Simulation summary

- calcium indate (Fd-3m, No. 227), biaxial ε∥ = -2.4%, (001) plane: SevenNet-0 (machine-learned potential) softest optical mode frequency at q = 0 (negative if unstable) 78.20 cm⁻¹
- SrCa₅Sb₃At₃ (Cm, No. 8), 6 GPa: r²SCAN softest optical mode frequency at q = 0 (negative if unstable) 51.72 cm⁻¹, average electronic part of the relative permittivity 7.159, zero-frequency electronic refractive index (directional average) 2.676
- Al₆P₅As (P-4m2, No. 115), under uniaxial strain of +0.8% in the [001] direction: r²SCAN softest optical mode frequency at q = 0 (negative if unstable) 83.14 cm⁻¹, orientation-averaged phonon thermal conductivity at 300 K 55.75 W m-1 K-1, phonon thermal conductivity perpendicular to the c-axis at 300 K 65.12 W m-1 K-1, κL,c(300 K) 37.02 W m-1 K-1, mean phonon thermal conductivity κph at 300 K, excluding phonon-isotope scattering 55.75 W m-1 K-1
- In3AlN3Sb (Cm): PBEsol softest optical mode frequency at q = 0 (negative if unstable) 71.96 cm⁻¹
- zircon-type yttrium orthovanadate, under +3% shear between [001] and [100]: PBEsol softest optical mode frequency at q = 0 (negative if unstable) 88.33 cm⁻¹
- CsRbK₂I₄ (P2/m, No. 10): LDA softest optical mode frequency at q = 0 (negative if unstable) 23.80 cm⁻¹
- V4PdZn (P4/mmm): PET-OMat-S (machine-learned potential) softest optical mode frequency at q = 0 (negative if unstable) 40.08 cm⁻¹
- Cs₂CdCl₂Br₂ (I4/mmm, No. 139): WC softest optical mode frequency at q = 0 (negative if unstable) 38.55 cm⁻¹
- BaMnGe (P4/nmm, No. 129): r²SCAN (remark: doubtful: it relaxed to a cell whose proportions differ from the given one's by over 8%) softest optical mode frequency at q = 0 (negative if unstable) 61.50 cm⁻¹
- CrFeCoSn (F-43m, No. 216): r²SCAN (remark: doubtful: the cells may be in different spin or electronic states, so their differences needn't come from the stated change) softest optical mode frequency at q = 0 (negative if unstable) 153.3 cm⁻¹
- Ga4C3 (R-3m), -0.8% biaxial strain in the (0001) plane: PET-OMat-S (machine-learned potential) softest optical mode frequency at q = 0 (negative if unstable) 93.43 cm⁻¹
- polonium dioxide (Fm-3m, No. 225), biaxially strained by +3% in the (001) plane, cell otherwise fixed: SOGGA softest optical mode frequency at q = 0 (negative if unstable) 45.40 cm⁻¹
- CaSc₂SnO₆ (R3, No. 146), lattice fixed to that of CaY₂SnO₆: r2SCAN+D3(BJ) softest optical mode frequency at q = 0 (negative if unstable) 137.7 cm⁻¹, average electronic part of the relative permittivity 4.112, zero-frequency electronic refractive index (directional average) 2.028, refractive index difference ne − no -0.085
- K₂Sr₂AsP (P-4m2, No. 115): PET-OMat-S (machine-learned potential) softest optical mode frequency at q = 0 (negative if unstable) 64.50 cm⁻¹
- Zn₃Be₃Se₅Te (P3m1, No. 156): PET-OMAD-S (machine-learned potential) softest optical mode frequency at q = 0 (negative if unstable) 36.72 cm⁻¹
- LaScPt₂Ga₂ (P-3m1, No. 164): PBEsol softest optical mode frequency at q = 0 (negative if unstable) 70.84 cm⁻¹, phonon resistivity ρph perpendicular to c at T = 300 K 36.66 μΩ-cm, phonon-limited electrical resistivity ρc at 300 K 35.37 μΩ-cm, λe-ph 0.496, electron mean free path at 300 K 4.763 nm